Task: estimate the r²SCAN+rVV10 result for Sr5As2OSe (Cmc21) (at 300 K).
Answer: κ$_L$,a 2.0 W m-1 K-1, lattice contribution to the b-axis thermal conductivity 0.93 W m-1 K-1 and phonon thermal conductivity parallel to c 0.93 W m-1 K-1

Q: What does r²SCAN+rVV10 give for Sc$_2$Se$_3$ (R$\bar{3}$m, no. 166) (temp. 600 K)?
A: The κ$_L$,a is 3.6 W m-1 K-1, the lattice contribution to the b-axis thermal conductivity is 3.6 W m-1 K-1 and the phonon thermal conductivity parallel to c is 0.73 W m-1 K-1.

Task: estimate the r2SCAN result for BaSiN2 (Cmce) (at 300 K).
Answer: phonon thermal conductivity 7.6 W m-1 K-1, phonon thermal conductivity of the isotopically pure crystal 7.7 W m-1 K-1, κ$_{ph}$ with boundary scattering for 100 nm grains 5.4 W m-1 K-1, phonon thermal diffusivity D$_{ph}$ 4.0 mm²/s, isochoric volumetric heat capacity 1.90 MJ/(m³ K) and anharmonic linewidth/frequency (heat-capacity-weighted, %) 1.3

Task: estimate the r²SCAN+U result for Sr$_2$FeScO$_5$ (Cmc2$_1$, no. 36) (temp. 300 K).
Answer: κ$_L$,a 6.3 W m-1 K-1, lattice contribution to the b-axis thermal conductivity 3.0 W m-1 K-1 and phonon thermal conductivity parallel to c 3.4 W m-1 K-1

Task: estimate the r2SCAN result for LaVO$_4$ (P4/nbm, no. 125) (temp. 600 K).
Answer: κ$_L$,a 3.3 W m-1 K-1, lattice contribution to the b-axis thermal conductivity 3.3 W m-1 K-1 and phonon thermal conductivity parallel to c 3.5 W m-1 K-1

Task: estimate the r2SCAN result for PdGaF$_6$ (P$\bar{1}$, no. 2) (temp. 600 K).
Answer: phonon thermal conductivity 4.6 W m-1 K-1, phonon thermal conductivity of the isotopically pure crystal 4.6 W m-1 K-1, κ$_{ph}$ with boundary scattering for 100 nm grains 3.9 W m-1 K-1, phonon thermal diffusivity D$_{ph}$ 1.4 mm²/s, isochoric volumetric heat capacity 3.26 MJ/(m³ K) and anharmonic linewidth/frequency (heat-capacity-weighted, %) 6.2

Task: estimate the r2SCAN result for Ti$_8$CN$_7$ (Fm$\bar{3}$m, no. 225) (temp. 600 K) (remark: metallic, and in good metals electrons carry most of the heat; by r2SCAN, their part is 35 W/(m K) at 300 K; the lattice part leaves out scattering by electrons, so may be too high).
Answer: phonon thermal conductivity 19 W m-1 K-1, phonon thermal conductivity of the isotopically pure crystal 20 W m-1 K-1, κ$_{ph}$ with boundary scattering for 100 nm grains 11 W m-1 K-1, phonon thermal diffusivity D$_{ph}$ 4.8 mm²/s, isochoric volumetric heat capacity 3.97 MJ/(m³ K) and anharmonic linewidth/frequency (heat-capacity-weighted, %) 2.5

Q: What does r²SCAN+rVV10 give for MgZnTe$_2$ (Pmn2$_1$, no. 31) (temp. 300 K)?
A: The phonon thermal conductivity is 9.3 W m-1 K-1, the phonon thermal conductivity of the isotopically pure crystal is 9.6 W m-1 K-1, the κ$_{ph}$ with boundary scattering for 100 nm grains is 4.1 W m-1 K-1, the phonon thermal diffusivity D$_{ph}$ is 7.3 mm²/s, the isochoric volumetric heat capacity is 1.28 MJ/(m³ K) and the anharmonic linewidth/frequency (heat-capacity-weighted, %) is 1.0.

Task: estimate the r²SCAN+U result for Mg2FeTaO6 (R3) (at 600 K).
Answer: phonon thermal conductivity 3.8 W m-1 K-1, phonon thermal conductivity of the isotopically pure crystal 3.8 W m-1 K-1, κ$_{ph}$ with boundary scattering for 100 nm grains 2.8 W m-1 K-1, phonon thermal diffusivity D$_{ph}$ 1.0 mm²/s, isochoric volumetric heat capacity 3.61 MJ/(m³ K) and anharmonic linewidth/frequency (heat-capacity-weighted, %) 3.9

Q: What does r2SCAN give for InHfSbO$_6$ (P$\bar{3}$1c, no. 163) (temp. 600 K)?
A: The phonon thermal conductivity is 4.6 W m-1 K-1, the phonon thermal conductivity of the isotopically pure crystal is 4.6 W m-1 K-1, the κ$_{ph}$ with boundary scattering for 100 nm grains is 3.3 W m-1 K-1, the phonon thermal diffusivity D$_{ph}$ is 1.5 mm²/s, the isochoric volumetric heat capacity is 3.09 MJ/(m³ K) and the anharmonic linewidth/frequency (heat-capacity-weighted, %) is 2.8.

Q: What does r²SCAN+U give for rhombohedral FeF$_3$ (R$\bar{3}$c, no. 167) (temp. 600 K)?
A: The κ$_L$,a is 2.9 W m-1 K-1, the lattice contribution to the b-axis thermal conductivity is 2.9 W m-1 K-1 and the phonon thermal conductivity parallel to c is 4.0 W m-1 K-1.

Q: What does r2SCAN give for BaLa2IrO6(O2) (P2/m) (at 600 K)?
A: The κ$_L$,a is 1.7 W m-1 K-1, the lattice contribution to the b-axis thermal conductivity is 2.1 W m-1 K-1 and the phonon thermal conductivity parallel to c is 1.4 W m-1 K-1.